Computed values

initially bare (10-10)-oriented AlN after a surface uptake of 3.2 × 10¹⁴ HBr/cm², A = 0.93 nm² per surface cell / r2SCAN+rVV10 (remark: from a provisional projection) / mean H-N ICOHP (added H bonded to 1 N): -8.52 eV / mean H-N bond order ICOBI (added H bonded to 1 N): 0.83